Computed values

When orthorhombic Mn5Co6Si (Immm) is calculated with r2SCAN, the formation energy from the elements is -0.24 eV/atom.
When monoclinic Dy2PdGe (P21/m) is calculated with r2SCAN, the formation energy from the elements is -0.99 eV/atom.
We ran r2SCAN on rhombohedral Cr4Al (R-3m) and found that its formation energy from the elements is -0.11 eV/atom.
When monoclinic Cs2Mg(SO4)2·6H2O (P21/c) is calculated with r²SCAN+U+rVV10, the formation energy from the elements is -1.56 eV/atom.
In the lab, Ag2ZnGeS4 (phase not stated) shows a formation enthalpy of -449.2 kJ/mol (298 K). When kesterite Ag2ZnGeS4 (I-4) is calculated with r2SCAN, the formation energy from the elements is -0.49 eV/atom.
We ran r²SCAN+rVV10 on orthorhombic Na2CaI4 (Cmmm) and found that its formation energy from the elements is -1.64 eV/atom.
When anti-Ruddlesden–Popper Ba4As2O (I4/mmm) is calculated with r2SCAN, the formation energy from the elements is -1.77 eV/atom.
When monoclinic KTaOCl4 (C2) is calculated with r2SCAN, the formation energy from the elements is -2.13 eV/atom.
We ran r2SCAN on tetragonal Na2MgGeTe4 (I-4) and found that its formation energy from the elements is -0.71 eV/atom.
We ran PBEsol on hexagonal TbCuGe (P63mc) and found that its formation energy from the elements is -0.73 eV/atom.
As measured, AgZn3 (P63/mmc) has a formation enthalpy of -21.8 kJ/mol, or -0.0564 eV/atom (298 K). We ran r2SCAN on hexagonal AgZn3 (P-6m2) and found that its formation energy from the elements is -0.02 eV/atom.
When KMgPO4(H2O)6 (Pmn21) is measured, the formation enthalpy is -3724.3 kJ/mol, or -1.544 eV/atom (298 K). We ran r²SCAN+rVV10 on monoclinic KMgPO4·6H2O (P21) and found that its formation energy from the elements is -1.56 eV/atom.
When orthorhombic Ba2YCu4O8 (Y-124) (Cmmm) is calculated with r2SCAN, the formation energy from the elements is -1.90 eV/atom.
When orthorhombic Ca2PF (Pmmn) is calculated with r2SCAN, the formation energy from the elements is -2.41 eV/atom.
We ran r2SCAN on Sr4Ni3C5 (C2/m) and found that its formation energy from the elements is -0.19 eV/atom.
We ran r2SCAN on rhombohedral Ba3Co10O17 (R-3m) and found that its formation energy from the elements is -1.66 eV/atom.